First-principles data

Within r²SCAN on r²SCAN+rVV10 geometries, substitutional magnesium at the Hf site in the 180° polarization domain wall lying on (100) in Pca2_1 Hf0.5Zr0.5O2 (tetragonal sense reversed at the wall, polar layers in step, cation planes alternating along c, q = -2, defect at (0, 0, 0) of the non-polar parent cell, 51 Å²/defect of wall, moving wall with O passing the cation plane) (remark: not checked against measurements; the wall slides freely from some places; uncorrected for its images' field, which can attract the wall) is found to have a maximum cumulative energy rise as the domain wall passes the defect, easier direction of 0.373 eV and a ΔE_barrier for the DW to pass the defect, overall, harder direction of 0.480 eV.

Within PBEsol on r²SCAN+rVV10 geometries, substitutional Si on the Hf site with a paired O vacancy at the 180° domain boundary on the (100) plane in polar Pca2₁ HfO2 (tetragonal order reversed, polar layers in registry, q = 0 e, defect sites (0, 0, 0) and (0.25, -0.25, 0.25) referred to the non-polar parent cell, O site with CN = 3, 1 defect / 51 Å² of wall, O-through-cation-plane wall motion) (remark: not checked against measurements; the defect partly reverses its neighbours; a well on the path isn't counted) is found to have a maximum cumulative energy rise as the domain wall passes the defect, easier direction of 0.862 eV and a ΔE_barrier for the DW to pass the defect, overall, harder direction of 1.297 eV.

substitutional zirconium at the Hf site in the 180° polarization domain wall lying on (010) in Pca2_1 Hf0.5Zr0.5O2 (in-register polar layers, tetragonal pattern unchanged, c-axis alternating cation layers, biaxial strain -2% normal to the polar axis, defect charge 0, non-polar parent-cell position (0, 0, 0), 1 defect/53 Å² of wall, oxygen not leaving its cation tetrahedron as the wall moves) was studied in LDA on r²SCAN+rVV10 geometries (remark: not checked against measurements), where its maximum cumulative energy rise as the domain wall passes the defect, easier direction equals 0.283 eV and its ΔE_barrier for the DW to pass the defect, overall, harder direction equals 0.291 eV.

N in place of O at the head-to-tail 90° domain wall on (101) in tetragonal PbTiO3 (charge -1, defect at (0.5, 0, 0.5) of the non-polar parent's cell, one defect per 89 Å² of wall) was studied in r²SCAN on r²SCAN+rVV10 geometries (remark: not checked against measurements; the periodic cell distorts the wall's potential step; uncorrected for its images' field, which can attract the wall; a lower bound), where its maximum cumulative energy rise as the domain wall passes the defect, easier direction equals 0.103 eV and its ΔE_barrier for the DW to pass the defect, overall, harder direction equals 0.146 eV.